First-principles data

r2SCAN+rVV10 gives Pb3MoO6 in C2/c a shear modulus G of 13 GPa and an E-modulus of 34 GPa.